First-principles data

PtSi3P2 [P1] was studied in r²SCAN, where its crystallographic density D_x equals 5.51 g/cm3, its formation energy with respect to competing phases equals -61 meV per atom and its E_coh per atom equals 4.87 eV/atom.